Computed values

Task: estimate the r²SCAN-D4//ωB97X-D3(BJ) result for the gas-phase reaction Mo(CO)5 + Si(OH)(CH3)(OSiH3)2 → MoH(OSi(CH3)(OSiH3)2)(CO)5 (second reactant: a molecular model of a silanol beside a methyl; surface modeled: a low-k organosilicate) (remark: not checked against measurements; the path may end in a higher isomer of the product).
Answer: enthalpy change of the reaction at 298 K -12.0 kJ/mol